{"compound": "Pd3Sn2S2", "space_group": "I2_13", "system": "neutral V_{Sn}, 28-atom simulation cell", "method": "DFT (PBEsol)", "remark": "doubtful: this method may have relaxed the cell to another structure than the given one", "density of states N(E) averaged over approximately E_F ± 0.4 eV [states/eV per atom]": 0.397}
{"compound": "Ir4PbGe3", "space_group": "Pm", "method": "r²SCAN-L", "density of states N(E) averaged over approximately E_F ± 0.4 eV [states/eV per atom]": 0.421}
{"compound": "NiAuAgIn2", "space_group": "P3m1", "system": "neutral B_{i}, 30-atom simulation cell", "method": "DFT-LDA", "remark": "doubtful: the cells may differ in a second way, such as a distortion that only some of them made, so their differences needn't come from the stated change", "density of states N(E) averaged over approximately E_F ± 0.4 eV [states/eV per atom]": 0.445}
{"compound": "ZrAuCu4", "space_group": "F-43m", "system": "neutral Au-on-Cu antisite, 24-atom cell", "method": "AM05", "density of states N(E) averaged over approximately E_F ± 0.4 eV [states/eV per atom]": 0.441}
{"compound": "NbW6Mo", "space_group": "P4/mmm", "method": "optB88-vdW", "density of states N(E) averaged over approximately E_F ± 0.4 eV [states/eV per atom]": 0.451}
{"compound": "Ca2Pd4PAs3", "space_group": "P-4m2", "system": "neutral B interstitial, 40-atom cell", "method": "r2SCAN meta-GGA", "density of states N(E) averaged over approximately E_F ± 0.4 eV [states/eV per atom]": 0.360}
{"compound": "Ti2Pt9Zn", "space_group": "P4/mmm", "system": "neutral V_{Ti}, 24-atom simulation cell", "method": "AM05", "density of states N(E) averaged over approximately E_F ± 0.4 eV [states/eV per atom]": 0.710}
{"compound": "Ba3Cu6Si2Ge", "space_group": "C2/m", "method": "HSE06 hybrid DFT", "density of states N(E) averaged over approximately E_F ± 0.4 eV [states/eV per atom]": 0.306, "E_mix (ref. BaCu2Si and BaCu2Ge, both R-3m) [meV/atom]": 0.772}